When MnBi2Se2Te2 in P1 is calculated with rVV10, the largest single-site spin moment (m_max) is 4.202 μB. We ran DFT (LDA) on an ultrathin sheet of MnBi₂S₂Te₂ in R3m (2 layers) and found that its largest single-site spin moment (m_max) is 4.556 μB. We ran DFT (r2SCAN) on AuCrS₂ in R3̄m and found that its largest single-site spin moment (m_max) is 3.029 μB. We ran DFT (PBEsol) on germanium-site gallium (site 2 of 2) in a sheet of GeAsSe (1 in 8) and found that its largest single-site spin moment (m_max) is 0.056 μB. We ran DFT (PBEsol) on a neutral bromine vacancy defect in NaCl-type RbBr (32-atom cell) and found that its largest single-site spin moment (m_max) is 0.016 μB. We ran hybrid DFT (HSE06) on Mo substituting for Nb in PNbS4 in I-4 (1 in 8) and found that its largest single-site spin moment (m_max) is 0.798 μB. We ran AM05 on a neutral aluminum-on-antimony antisite defect in AlSb in P3m1 (under +1% of biaxial strain in the (0001) plane, 36-atom cell) and found that its largest single-site spin moment (m_max) is 0.000 μB. We ran DFT (PBE) on TiVW2O10 in Pmm2 and found that its largest single-site spin moment (m_max) is 0.422 μB. When C40 CrSi₂ (0001) in P6₂22 (4.2 Å film) is calculated with LAK, the largest single-site spin moment (m_max) is 2.174 μB. When a neutral titanium vacancy defect in TiSiO₄ in Cmmm (24-atom cell) is calculated with mBJ, the largest single-site spin moment (m_max) is 0.711 μB. When K2NiF4-type K₂MnF₄ (001) (6.6 Å film) is calculated with DFT (PBEsol), the largest single-site spin moment (m_max) is 4.108 μB. We ran LDA+U on FeOCl in Pmmn (remark: not the ground state) and found that its largest single-site spin moment (m_max) is 4.212 μB. We ran DFT (PBE) on V₄Co₂Ni₂Si₃Ge in Fmm2 and found that its largest single-site spin moment (m_max) is 0.463 μB and its enthalpy of mixing ΔH_mix from the P4̄m2 end members V₂CoNiSi₂ and V₂CoNiGe₂ is -0.003 meV atom⁻¹. We ran DFT (r2SCAN) on MnS in R3̄m and found that its largest single-site spin moment (m_max) is 4.166 μB. As measured, MnS (α, Fm-3m) has an ordered moment of 5 μB (for Mn, 4.2 K). We ran PBE+D3(BJ) on an ultrathin sheet of Ge₂WCrTe₆ in R3 (2 layers) and found that its largest single-site spin moment (m_max) is 2.833 μB. We ran SCAN on MgZnV₂F₁₀ in C2 and found that its largest single-site spin moment (m_max) is 1.830 μB.